Q: What does HLE16 give for the (10-10) surface of Al3As2Sb (P63mc) (7.1 Å film)?
A: The electron affinity is 4.45 eV.

Task: estimate the HSE result for CuAsTe3(110) (Cmc2_1, No. 36) (12.4 Å film).
Answer: electron affinity 4.17 eV

Task: estimate the HISS result for the (110) surface of K3NbSe2Te2 (Fmm2) (8.1 Å film).
Answer: electron affinity 3.34 eV

Task: estimate the HSE result for ordered PbSe0.8Te0.2(110) (I4/mmm, No. 139) (12.4 Å film).
Answer: electron affinity 3.33 eV

Q: What does HSE give for an isolated sheet of CrSCl (P3m1, No. 156) (1 layer) (remark: doubtful)?
A: The electron affinity is 4.66 eV.

Q: What does HSE give for HoPO4(110) (I4_1/amd, No. 141) (7.3 Å film) (remark: doubtful)?
A: The electron affinity is 3.89 eV.

Task: estimate the HSE result for the (010) surface of In3Ga2P3Sb2 (Cm) (8.4 Å film).
Answer: electron affinity 3.71 eV

Q: What does GGA-PBEsol give for antifluorite Mg2Ge(110) (Fm-3m, No. 225) (13.5 Å film)?
A: The electron affinity is 3.54 eV.